DFT results

hexagonal ruthenium (Ru) (P6_3/mmc), foreign W atom on the (0001) crystal face, W replacing one surface-layer Ru atom every 8.1 Å along the foot of the close-packed, square-faceted A step, on unreconstructed vicinal (01-19) with alternating A and B steps an average of 10.5 Å apart
functional: GGA-PBEsol
height h above the ideal (unrelaxed) step edge: -2.03 Å
in-plane offset Δx from the unrelaxed step edge in the step-down direction: 1.59 Å
shortest W-Ru interatomic distance: 2.56 Å

reduced-density amorphous InGaZnO4 (ρ = 4.75 g cm⁻³), metal with a share of the trapped electrons at an O vacancy (charge 0)
functional: r²SCAN
remark: such values missed their lab check, which had only other elements; a learned potential made the glass; some sites aren't minima in HSE06; some sites include a lasting rearrangement of the glass
mean abs(C_Q) of ¹¹⁵In over 34 sites where the atom is In: 256 MHz
¹¹⁵In C_Q magnitude (min. of 34 In sites): 112 MHz
largest ¹¹⁵In NMR quadrupolar coupling magnitude C_Q among 34 sites where the atom in question is indium: 445 MHz
1σ scatter of absolute ¹¹⁵In C_Q values over 34 sites occupied by In: 87 MHz
mean magnitude of the ¹¹⁵In quadrupolar coupling constant C_Q over the 16 sites coordinated by 3 O: 289 MHz
mean magnitude of the ¹¹⁵In quadrupolar coupling constant C_Q over the 16 sites coordinated by 4 O: 223 MHz

Mn/Cu(100) (single adatom, 3% biaxial tensile strain)
functional: transition-state theory on PBEsol with r2SCAN+rVV10's prefactor
remark: not checked against measurements
hopping rate per path in the easiest direction at 25 °C: 950 s⁻¹
hopping rate per path in the easiest direction at 100 °C: 79000 s⁻¹
hopping rate per path in the easiest direction at 250 °C: 1.2e+07 s⁻¹
hopping rate per path in the easiest direction at 400 °C: 2e+08 s⁻¹

hexagonal tungsten disulfide (WS2) (P6_3/mmc), 2H phase, sheared along [-12-10] on (10-10), remaining stresses zero
functional: r2SCAN+rVV10
remark: on a k-mesh that may miss the band edges; past the first instability in r2SCAN+rVV10
computed E_gap (shear strain = 14%): 1.01 eV
computed E_gap (shear strain = 17.5%): 0.88 eV
computed E_gap (shear strain = 21%): 0.68 eV
computed E_gap (shear strain = 24.5%): 0.43 eV
computed E_gap (shear strain = 28%): 0.16 eV

p(2×2)-O/Ir(111) (0.25 ML, fcc hollow), O atom (bonded to H and C; donating an H bond to O) of intact adsorbed EtCOOH, θ = 0.98 nm⁻²
functional: r2SCAN ΔSCF on r2SCAN+rVV10 geometries
remark: not checked against measurements; at best metastable, as a reacted form is lower
core-level O 1s binding-energy shift (relative to O bonded to H and C in gaseous EtCOOH, after adding the adsorbate-free surface's work function): -1.15 eV
initial-state part of the O 1s shift (relative to O bonded to H and C in gaseous EtCOOH, after adding the adsorbate-free surface's work function): 1.30 eV
final-state (screening) part of the O 1s shift (relative to O bonded to H and C in gaseous EtCOOH, after adding the adsorbate-free surface's work function): -2.45 eV

H interstitial in an amorphous In-Si mixed oxide (In:Si = 5:1 by moles of metal), mean across sites
functional: DD-PBE0
remark: a learned potential made the glass; not checked against measurements; only 6 of 18 sites gave a value; in r2SCAN it would probably ionise first at some sites; a larger cell would probably lower r2SCAN's barrier at some sites
minimum one-step migration barrier of H from a metal cation to a lattice oxygen, giving OH, in the -1 charge state: 0.97 eV

WF6 on bare beta-Si3N4(10-10), molecular adsorption, coverage 0.76 nm⁻²
functional: rev-vdW-DF2//r2SCAN+rVV10
remark: not checked against measurements; the gap nearly closes, so it's sensitive to the cell and method; at best metastable, as a reacted form is lower in r2SCAN+rVV10; a bond of the surface opens
Ead (negative values indicate attraction to the surface): -2.63 eV

wet-etch step in which HF in water breaks the Ti-O bond of the TiO2 cluster model Ti(OH)3-OTi(OH)3, 1 further explicit water, [etchant] = 1 M, path with the metal binding the incoming group first
functional: ωB97M-V/SMD//B3LYP-D4
remark: this method missed its lab check; includes the metal's uptake of water; the metal may hold too few waters; forms with a further bridge, which can be much lower, were left out
ΔG(separated reactants → reactant complex) at 25 °C: 14.3 kJ mol⁻¹
intermediate free energy referenced to the free reactants (bond not yet broken, entering group other than water bonded to the metal, 25 °C): -35.4 kJ mol⁻¹
Gibbs free energy change ΔG on going from the separated reactants to the second TS (Ti–O scission) at 25 °C: 24.0 kJ mol⁻¹
free energy of the product complex with respect to the isolated reactants at 25 °C: 1.9 kJ mol⁻¹

SiO2(101) (α-cristobalite, 4.9 single silanols/nm²), band of the Si-O stretch of OH bonded to Hf and Si (mixed with the torsion of OH bonded to Si; 2 modes per cell) at the reacting site before the step Hf-O-H* + Ti(OMe)4 → Hf-O-Ti(OMe)3* + MeOH (earlier: HfCl4 binds at O-H and loses Cl as HCl, then H2O replaces the grafted group's Cl with OH, releasing HCl (three times)), supercell cross-section 1.6 nm²
functional: GGA-PBEsol
remark: not checked against measurements; rough, from few k-points
sum of the two in-plane components of the infrared intensity per cell: 270 km/mol

an O vacancy near the interface of amorphous ZrO2 on amorphous Al2O3, 5.4 Å into the amorphous ZrO2 from interface 1, total charge 0, reaction: the O vacancy + H2 → 2 H on its cations
functional: HISS
remark: one path at one site in one model; the H2 is bound to the site; not checked against measurements
FS energy referenced to the separated reactants, neutral site and gas-phase H2: -1.64 eV

bare Co(0001), ordered monolayer of the thiol C18H38S (R-SH → RS* + ½ H2, R = octadecyl), 5.44 molecules per nm², 2 per cell
functional: r2SCAN+rVV10 on rev-vdW-DF2 geometries
remark: not checked against measurements; uncertain by about 0.2 μB
spin moment change Δms of the FM slab on coating: 0.0 μB per molecule

cubic AlGa3P4 (P-43m), substitutional strontium on the aluminum site (SrAl), ordered phase of the alloy
functional: DD-RSH-CAM
remark: this method missed its lab check on levels
zero-phonon transition energy for electron capture by the q = 0 defect: 1.60 eV
relaxation energy for electron capture in charge state 0: 0.17 eV
average phonon energy ⟨ħω⟩ for electron trapping at a defect of charge 0: 28 meV
classical ΔEb for nonradiative electron capture at charge 0: 2.98 eV
vertical emission energy for radiative electron capture by the 0 state: 1.43 eV
emission FWHM at 300 K for electron capture in charge state 0: 0.23 eV

intermediate in the aqueous cleavage of the Si-C bond of Si(OH)F2-CH2SiH3 (a cluster model of SiC or SiCO) by NH2O⁻, 3 further explicit waters, etchant at 1 mol/L, associative path; at this point: adduct
functional: B3LYP-D4/C-PCM
Si(central)–C(leaving) bond length: 1.942 Å

wurtzite ZnO (P63mc), Re on Zn's site, charge +2, spin 3/2, about Cs symmetry, nucleus: Zn with 4 O at 1.94 to 1.99 Å, 3.55 Å from the atom with the most spin, mean of 2 alike
functional: r2SCAN on HSE06 geometries
remark: the isotropic part lacks core polarization
isotropic hyperfine coupling constant of ⁶⁷Zn: 11.0 MHz
axial component (A∥ − A_iso)/2 of the ⁶⁷Zn hyperfine tensor: 0.56 MHz

Hf substituted at the Zr position in non-crystalline Zr41Si11N48, mean value over the sites sampled
functional: RPBE on r2SCAN geometries
remark: not checked against measurements; a learned potential made the glass; sites were chosen for an easy hop of the host's atom
vacancy binding energy, Eb, with a neighbouring Zr vacancy (positive if attractive): 0.00 eV
energy barrier for hopping into an adjacent Zr vacancy: 1.98 eV
vacancy-assisted diffusion activation energy measured from the Zr self-diffusion value (difference of migration barriers, less the binding to the vacancy): 0.15 eV

nitrided 4H-SiC/SiO2 stack with (0001) and (000-1) interfaces, Si atom (bonded to 2 O at 1.57 to 1.61 Å, 1 H at 1.67 Å and 1 N at 1.68 Å; bonded to the added H; 1.5 Å into the amorphous SiO2 from the interface at the Si face (0001) of 4H-SiC) at an O vacancy with added H (charge +1; 0.8 Å into the amorphous SiO2 from the interface at the Si face (0001) of 4H-SiC) in a stack
functional: PBEsol ΔSCF on HSE06 geometries
remark: atoms' shifts narrowly missed their lab check; one small model of the interface; a lower structure may be missing; the frozen core made Si's shifts 12% too large in test molecules
XPS binding-energy shift of Si 2p from the same atom's defect-free value: 0.77 eV
Si 2p binding-energy shift excluding final-state screening, vs. the same atom with no defect: 1.20 eV
Si 2p chemical shift due to final-state effects, relative to the same atom in the defect-free system: -0.43 eV